Computed values

- orthorhombic Li2BaSn (space group Pmmn): DFT (PBE) volumetric mass density 3.92 g/cm^3, energy above the lowest-energy combination of other phases -31 meV/atom, E_coh 2.55 eV per atom, D(EF) 0.11 per eV per atom
- tetragonal MnBeAs (space group P4/nmm): r2SCAN+rVV10 volumetric mass density 5.52 g/cm^3, energy above the lowest-energy combination of other phases 253 meV/atom, E_coh 3.54 eV per atom, D(EF) 0.18 per eV per atom
- tetragonal SrZn2 (space group P4_2/mmc): r2SCAN meta-GGA volumetric mass density 4.80 g/cm^3, energy above the lowest-energy combination of other phases -17 meV/atom, E_coh 1.83 eV per atom, D(EF) 0.64 per eV per atom
- monoclinic CaYAgS3 (space group C2/m): r2SCAN+rVV10 volumetric mass density 4.22 g/cm^3, energy above the lowest-energy combination of other phases 16 meV/atom, E_coh 5.02 eV per atom
- Na11Bi4 (space group Pm): r2SCAN meta-GGA volumetric mass density 3.74 g/cm^3, E_coh 1.85 eV per atom, D(EF) 0.55 per eV per atom
- Mn2HF3 (space group Cc): r2SCAN+U volumetric mass density 3.75 g/cm^3, energy above the lowest-energy combination of other phases 30 meV/atom
- Ni2Sc9Te8 (space group P-3m1): r2SCAN meta-GGA volumetric mass density 5.65 g/cm^3, energy above the lowest-energy combination of other phases 30 meV/atom, E_coh 4.53 eV per atom, D(EF) 0.81 per eV per atom
- hexagonal YCo2NiZn2 (space group P6/mmm): r2SCAN meta-GGA volumetric mass density 7.42 g/cm^3, energy above the lowest-energy combination of other phases 90 meV/atom, E_coh 3.73 eV per atom, D(EF) 0.55 per eV per atom
- rhombohedral CsPdF6 (space group R-3): r2SCAN meta-GGA volumetric mass density 4.32 g/cm^3, E_coh 3.06 eV per atom, D(EF) 0.77 per eV per atom
- orthorhombic MnFe2B (space group Pnma): r2SCAN meta-GGA volumetric mass density 7.14 g/cm^3, energy above the lowest-energy combination of other phases 51 meV/atom, E_coh 4.87 eV per atom, D(EF) 0.34 per eV per atom
- monoclinic dipotassium manganate (space group C2/m): r2SCAN+U+rVV10 volumetric mass density 2.90 g/cm^3, energy above the lowest-energy combination of other phases 17 meV/atom; vs lab value: K2MnO4 (Pnma): density = 2.8 g/cm³ (296 K)
- V2F7 (space group C2/c): r2SCAN+U volumetric mass density 3.02 g/cm^3, energy above the lowest-energy combination of other phases 7 meV/atom